At the r2SCAN+rVV10 level, KCaGeCl₅ in C2/c, No. 15 shows an energy of formation of -1.95 eV per atom. According to r2SCAN, AgMnCr4S8 in F-43m has a unscreened plasma energy of free electrons of 1.54 eV, a lowest plasmon of 20.87 eV, a sunlight absorbed by an opaque piece of 71 %, a daylight through a 10 nm film of 48 % and a mean interband ε2 from 800 to 2500 nm of 4.0. According to r2SCAN, Y₂NiRh₃Ga₄ in P4̄m2, No. 115 (remark: metallic, and in good metals electrons carry most of the heat) has a bulk over shear modulus of 4.41, a longitudinal sound speed of 4.70 km/s, a transverse sound speed of 1.96 km/s, a mean sound speed of 2.22 km/s, a Debye temperature of 255 K and a minimum lattice thermal conductivity of 0.72 W/(m K). According to r2SCAN, BaRhIn in Pnma has a plasma frequency of 3.29 eV, a rms Fermi velocity of 4.52 ×10⁵ m/s, a resistivity times mean free path of 21.5 ×10⁻¹⁶ Ω m², a lowest plasma frequency of 3.03 eV, a highest plasma frequency of 3.71 eV and a resistivity times mean free path along best axis of 16.9 ×10⁻¹⁶ Ω m². According to r2SCAN, La₂Mn₂Si₂C in C2/m, No. 12 has a bulk modulus of 76 GPa. At the r2SCAN level, Hf₂Fe₃Ge in P6₃/mmc, No. 194 shows a volume of 14.6 Å³ per atom. At the r2SCAN level, Sr2Ru7B8 in P42/m shows a unscreened plasma energy of free electrons of 2.07 eV, a least unscreened plasma energy over polarisations of 1.86 eV, a lowest plasmon of 18.23 eV, a sunlight absorbed by an opaque piece of 52 %, a daylight through a 10 nm film of 23 % and a width of hyperbolic range of 0.00 eV. At the r2SCAN+rVV10 level, Rb₂HgTcCl₆ in C2/m, No. 12 shows an electron density of states mass of 5.9 m_e, an effective density of conduction states at 300 K of 3.6e+20 per cm³, a distance to the next conduction band of its spin of 0.04 eV, a hole mass of 1.7 m_e, a hole density of states mass of 4.6 m_e and an effective density of valence states at 300 K of 2.5e+20 per cm³. At the r2SCAN+rVV10 level, Sr₂AlGeAs in P2₁/m, No. 11 shows a volume of 29.3 Å³ per atom. At the r2SCAN level, LaAu₃Ge in Cm, No. 8 shows an electrons per atom (filled shells, La 5d) of 2.0, a band centre from the Fermi level (filled shells, La 5d) of -2.78 eV, an electrons per atom (filled shells, La 4f) of 0.2, a band centre from the Fermi level (filled shells, La 4f) of -2.21 eV, an electrons per atom (filled shells, Au 5d) of 9.6 and a band centre from the Fermi level (filled shells, Au 5d) of -4.83 eV. At the r2SCAN level, NbWMo3 in C2/m shows an elastic constant (C44) of 95.9 GPa, an elastic constant (C55) of 107 GPa, an elastic constant (C66) of 98.4 GPa, an elastic constant (C15) of 18.8 GPa, an elastic constant (C25) of -2.0 GPa and an elastic constant (C35) of -20.6 GPa. At the r2SCAN level, CaNiIn₂ in Cmcm, No. 63 shows a nearest neighbours (Ni–In) of 2.66 Å and a nearest neighbours (Ca–Ni) of 2.91 Å. According to r2SCAN+rVV10, La₈Ir₃PtTe₄ in R3̄m, No. 166 has a states at the Fermi level of 0.79 per eV per atom. According to r2SCAN, Cu(O2)(SeO3) in P21/c has a distance to the next valence band of its spin of 0.00 eV. According to r2SCAN, lithium orthoplumbate in Cmcm, No. 63 has a mean Bader charge (Li) of 0.89 e, a mean Bader charge (Pb) of 1.90 e and a mean Bader charge (O) of -1.36 e. At the r2SCAN+rVV10 level, PtC₁₀N₂H₈Br₂Cl₂ in P1̄, No. 2 shows a mean Bader charge (N) of -1.26 e, a mean Bader charge (H) of 0.12 e, a mean Bader charge (Pt) of 0.75 e, a mean Bader charge (C) of 0.19 e, a mean Bader charge (Br) of -0.03 e and a mean Bader charge (Cl) of -0.53 e.